First-principles data

Within r2SCAN, Ge (Fd-3m) with S on 1.56% of the Ge sites (6.8×10²⁰ cm⁻³) (periodic array of neutral dopants, at the undoped r2SCAN lattice, no spin-orbit coupling, conduction band edge taken at L) (remark: not checked against measurements; its carriers are neither clearly free nor bound) is found to have a dopant scattering potential for electrons (rms matrix element times cell volume, between states 0.96 Å⁻¹ apart and 0.02 eV from the band edge) of 200 eV Å³.
hexagonal GaN (P63mc) with Sc substituting for 6.25% of the Ga atoms (2.7×10²¹ cm⁻³) (periodic neutral impurities, r2SCAN lattice of the undoped host, spin-orbit coupling neglected) was studied in HSE06 on r2SCAN geometries (remark: not checked against measurements), where its dopant scattering potential for electrons (rms matrix element times cell volume, between states 0.61 Å⁻¹ apart and 1.21 eV from the band edge) equals 7 eV Å³.
cubic SrTiO$_{3}$ (Pm-3m) with Cl/(Cl+O) = 4.17% (2.1×10²¹ cm⁻³) (periodic neutral impurities, r2SCAN lattice of the undoped host, spin-orbit coupling neglected) was studied in LAK on r2SCAN geometries (remark: not checked against measurements; forms that distort the whole host were lower), where its dopant scattering potential for electrons (rms matrix element times cell volume, between states 0.80 Å⁻¹ apart and 0.09 eV from the band edge) equals 32 eV Å³.
Within TASK on r2SCAN geometries, Si$_{3}$Ge (space group P-4m2) in which Bi replaces 1.04% of the Si atoms (3.8×10²⁰ cm⁻³) (ordered (non-random) alloy, ordered array of neutral dopants, site adjacent to 2 Si and 2 Ge atoms, undoped-host r2SCAN cell, site point group C2v, SOC off) (remark: not checked against measurements; another form is close in energy, and other methods may prefer it) is found to have a dopant scattering potential for electrons (rms matrix element times cell volume, between states 0.57 Å⁻¹ apart and 0.21 eV from the band edge) of 66 eV Å³.
Within r2SCAN, ZnSe (F-43m) with Al on 1.56% of the Zn sites (3.4×10²⁰ cm⁻³) (periodic array of neutral dopants, at the undoped r2SCAN lattice, no spin-orbit coupling) (remark: not checked against measurements) is found to have a dopant scattering potential for electrons (rms matrix element times cell volume, between states 0.48 Å⁻¹ apart and 0.94 eV from the band edge) of 82 eV Å³.
rutile GeO$_{2}$:Zr (P42/mnm) with Zr_Ge on 4.17% of Ge sites, 1.5×10²¹ cm⁻³ (periodic neutral impurities, r2SCAN lattice of the undoped host, spin-orbit coupling neglected) was studied in HSE06 on r2SCAN geometries (remark: not checked against measurements), where its dopant scattering potential for electrons (rms matrix element times cell volume, between states 0.73 Å⁻¹ apart and 1.54 eV from the band edge) equals 20 eV Å³.
InGaZnO4 (R3m) with Se on 11.1% of the Ga sites (1.4×10²¹ cm⁻³) (crystal with Ga and Zn in separate layers, periodic array of neutral dopants, at the undoped r2SCAN lattice, site symmetry m, no spin-orbit coupling) was studied in TASK on r2SCAN geometries (remark: not checked against measurements; another form is close in energy, and other methods may prefer it), where its dopant scattering potential for electrons (rms matrix element times cell volume, between states 0.73 Å⁻¹ apart and 1.51 eV from the band edge) equals 100 eV Å³.
P6_3mc GaN with a substitutional Al_Ga concentration of 6.1×10²⁰ cm⁻³ (1.39% of Ga sites) (periodic neutral impurities, r2SCAN lattice of the undoped host, spin-orbit coupling neglected) was studied in LAK on r2SCAN geometries (remark: not checked against measurements), where its dopant scattering potential for electrons (rms matrix element times cell volume, between states 0.40 Å⁻¹ apart and 0.65 eV from the band edge) equals 25 eV Å³.
MgZnO2 (Pmc21) with Hf on 3.12% of the Mg sites (6.6×10²⁰ cm⁻³) (ordered alloy, periodic array of neutral dopants, at the undoped r2SCAN lattice, no spin-orbit coupling) was studied in LAK on r2SCAN geometries (remark: not checked against measurements), where its dopant scattering potential for electrons (rms matrix element times cell volume, between states 0.56 Å⁻¹ apart and 0.78 eV from the band edge) equals 110 eV Å³.
wurtzite CdS (P63mc) with Cl on 2.78% of the S sites (5.5×10²⁰ cm⁻³) (periodic array of neutral dopants, at the undoped r2SCAN+rVV10 lattice, no spin-orbit coupling) was studied in TASK on r2SCAN geometries (remark: not checked against measurements), where its dopant scattering potential for electrons (rms matrix element times cell volume, between states 0.47 Å⁻¹ apart and 0.85 eV from the band edge) equals 74 eV Å³.
Within r2SCAN, hexagonal GaN (P63mc) with In substituting for 6.25% of the Ga atoms (2.7×10²¹ cm⁻³) (periodic neutral impurities, r2SCAN lattice of the undoped host, spin-orbit coupling neglected) (remark: not checked against measurements) is found to have a dopant scattering potential for electrons (rms matrix element times cell volume, between states 0.61 Å⁻¹ apart and 1.21 eV from the band edge) of 38 eV Å³.
bulk InSb (F-43m) in which 6.25% of the antimony sites are occupied by sulfur (impurity density 9.0×10²⁰ cm⁻³) (periodically repeated neutral impurity, at the pure host's r2SCAN+rVV10 lattice constants, SOC not included) was studied in TASK on r2SCAN geometries (remark: not checked against measurements), where its dopant scattering potential for electrons (rms matrix element times cell volume, between states 0.96 Å⁻¹ apart and 0.72 eV from the band edge) equals 97 eV Å³.
AlN (P63mc) with Y on 2.78% of the Al sites (1.3×10²¹ cm⁻³) (periodic array of neutral dopants, at the undoped r2SCAN lattice, no spin-orbit coupling) was studied in r2SCAN (remark: not checked against measurements), where its dopant scattering potential for electrons (rms matrix element times cell volume, between states 0.63 Å⁻¹ apart and 0.80 eV from the band edge) equals 150 eV Å³.
Ge (Fd-3m) with Pb on 0.781% of the Ge sites (3.4×10²⁰ cm⁻³) (periodic array of neutral dopants, at the undoped r2SCAN lattice, no spin-orbit coupling, conduction band edge taken at L) was studied in r2SCAN (remark: not checked against measurements), where its dopant scattering potential for electrons (rms matrix element times cell volume, between states 0.96 Å⁻¹ apart and 0.02 eV from the band edge) equals 39 eV Å³.
Within TASK on r2SCAN+rVV10 geometries, Se-site-doped 2H-WSe$_{2}$ (P63/mmc) with an atomic ratio F/(Se + F) of 1% (3.2×10²⁰ cm⁻³) (bulk layered crystal, periodic neutral dopants, undoped r2SCAN+rVV10 lattice, site symmetry m, no SOC) (remark: not checked against measurements; another form is close in energy, and other methods may prefer it) is found to have a dopant scattering potential for electrons (rms matrix element times cell volume, between states 0.76 Å⁻¹ apart and 0.01 eV from the band edge) of 36 eV Å³.
Within TASK on r2SCAN geometries, 4H-SiC (space group P6₃mc) with 1.56% of the Si atoms replaced by Mn (7.6×10²⁰ cm⁻³) (neutral dopant in a periodic supercell, quasi-cubic site with 4 C neighbors, undoped r2SCAN lattice parameters, 3m site symmetry, without SOC) (remark: not checked against measurements; another form is close in energy, and other methods may prefer it) is found to have a dopant scattering potential for electrons (rms matrix element times cell volume, between states 1.18 Å⁻¹ apart and 0.00 eV from the band edge) of 25 eV Å³.
Within HSE06 on r2SCAN geometries, InP (F-43m) with B on 6.25% of the In sites (1.2×10²¹ cm⁻³) (periodic array of neutral dopants, at the undoped r2SCAN+rVV10 lattice, no spin-orbit coupling) (remark: not checked against measurements) is found to have a dopant scattering potential for electrons (rms matrix element times cell volume, between states 1.07 Å⁻¹ apart and 0.81 eV from the band edge) of 58 eV Å³.
Within TASK on r2SCAN geometries, InGaZnO4 (R3m) with Sc on 11.1% of the Zn sites (1.4×10²¹ cm⁻³) (crystal with Ga and Zn in separate layers, periodic array of neutral dopants, at the undoped r2SCAN lattice, no spin-orbit coupling) (remark: not checked against measurements) is found to have a dopant scattering potential for electrons (rms matrix element times cell volume, between states 0.73 Å⁻¹ apart and 1.51 eV from the band edge) of 18 eV Å³.
P6_3mc GaN with a substitutional P_N concentration of 6.1×10²⁰ cm⁻³ (1.39% of N sites) (periodic neutral impurities, r2SCAN lattice of the undoped host, spin-orbit coupling neglected) was studied in TASK on r2SCAN geometries (remark: not checked against measurements), where its dopant scattering potential for electrons (rms matrix element times cell volume, between states 0.40 Å⁻¹ apart and 0.65 eV from the band edge) equals 27 eV Å³.
bulk BP (F-43m) in which 1.56% of the phosphorus sites are occupied by selenium (impurity density 6.7×10²⁰ cm⁻³) (periodic neutral impurities, r2SCAN lattice of the undoped host, spin-orbit coupling neglected) was studied in LAK on r2SCAN geometries (remark: not checked against measurements), where its dopant scattering potential for electrons (rms matrix element times cell volume, between states 0.69 Å⁻¹ apart and 0.04 eV from the band edge) equals 2 eV Å³.
Within HSE06 on r2SCAN geometries, wurtzite CdS (P63mc) with Al on 2.78% of the Cd sites (5.5×10²⁰ cm⁻³) (periodic array of neutral dopants, at the undoped r2SCAN+rVV10 lattice, no spin-orbit coupling) (remark: not checked against measurements) is found to have a dopant scattering potential for electrons (rms matrix element times cell volume, between states 0.47 Å⁻¹ apart and 0.85 eV from the band edge) of 64 eV Å³.
Within HSE06 on r2SCAN geometries, Si (Fd-3m) with Ti on 3.12% of the Si sites (1.5×10²¹ cm⁻³) (periodic array of neutral dopants, at the undoped r2SCAN lattice, no spin-orbit coupling) (remark: not checked against measurements) is found to have a dopant scattering potential for electrons (rms matrix element times cell volume, between states 1.15 Å⁻¹ apart and 0.13 eV from the band edge) of 72 eV Å³.
cubic SrTiO$_{3}$ (Pm-3m) with Zr/(Zr+Ti) = 6.25% (1.0×10²¹ cm⁻³) (periodic neutral impurities, r2SCAN lattice of the undoped host, spin-orbit coupling neglected) was studied in TASK on r2SCAN geometries (remark: not checked against measurements; forms that distort the whole host were lower), where its dopant scattering potential for electrons (rms matrix element times cell volume, between states 0.80 Å⁻¹ apart and 0.09 eV from the band edge) equals 70 eV Å³.
Within r2SCAN, rutile GeO₂ (P42/mnm) with Ce at 4.17% of the Ge positions and a dopant density of 1.5 × 10²¹ /cm³ (periodic charge-neutral dopants, lattice of the undoped crystal from r2SCAN, site point group mmm, no spin-orbit coupling) (remark: not checked against measurements; another form is close in energy, and other methods may prefer it) is found to have a dopant scattering potential for electrons (rms matrix element times cell volume, between states 0.73 Å⁻¹ apart and 1.54 eV from the band edge) of 6 eV Å³.